Simulation summary

bcc W Σ7(321)[-111] symmetric tilt GB with Si solute, substitutional solute on the W site, 2.66 atoms nm⁻² by r2SCAN → shortest Si-W distance 2.50 Å, Bader charge of the Si solute -0.49 e, expansion normal to the boundary, relative to the clean one -0.14 Å